Calculations on the zinc aluminum gallium oxide Zn4AlGa3O10 (Fmm2) with TASK yield an average electron effective mass of 0.29 m_e.